According to DFT-r2SCAN, the (101) surface of AgCu3 (P4/nmm) (8.0 Å film) has a surface energy of 1.50 J/m2.

At the DFT-r2SCAN level, the (100) facet of Pt6Ag5 (C2/m) (7.4-Å-thick slab) shows a work function of 5.30 eV.

According to PBEsol+SOC, the V(Sc)^× defect (site 4 of 4) in YSc4AlN6 (Cm) (periodic cell with 24 atoms) (remark: doubtful: the moment doesn't fit the electron count, so bands are partly filled on this k-mesh) has a net spin moment of the cell of 1.612 μB, a largest spin moment on one atom of 0.285 μB and a largest orbital moment on one atom, in size of 0.001 μB.

According to DFT-HSE06, the (110) facet of rutile TiO2 (P4_2/mnm) (6.5-Å-thick slab) has a calculated smallest direct gap of 3.943 eV. Experiment gives bulk TiO2 (rutile, P42/mnm) a smallest direct gap of 3.2 eV.

At the DFT-PBEsol level, Sb substituting for S in FeSeS (P21/c) (1 in 8) shows a calculated gap between filled and empty levels of 0.000 eV.

According to vdW-DF-cx, the Zn(Hg) defect in Mg3HgSe4 (Pmn2_1) (sublattice concentration 1/4) (remark: doubtful: it includes the strain energy of another functional's geometry) has a substitution energy of -0.66 eV.

According to DFT-PBEsol, the (100) facet of InGaPSb (Pmm2) (14.7-Å-thick slab) has a surface energy of 0.40 J/m2.

According to PET-OMat-S (machine-learned potential), Mg2InRu3Co6C3 (C2/m) has a transverse speed of sound in a polycrystal of 3.755 km/s and an elastic Debye temperature of 544.7 K.

At the DFT-HSE06 level, KTlS (P2_1/m) shows a calculated smallest direct gap of 2.458 eV and a hole mass (harmonic mean over directions) of 0.964 m_e.

According to DFT-HSE06, the (100) surface of KNaLaNbO5 (P4/nmm) (5.8 Å film) has an ionization potential of 6.01 eV.

At the DFT-r2SCAN level, the (100) facet of SrGaBi (Pnma) (12.5-Å-thick slab) shows a density of states within about 0.2 eV of the Fermi level of 0.308 states/eV per atom.

At the rev-vdW-DF2 level, Ba3La3AsP2Se3 (Cm) (remark: doubtful: it includes the strain energy of another functional's geometry) shows an energy of mixing from BaLaPSe and BaLaAsSe in the R3m structure of 0.727 meV/atom.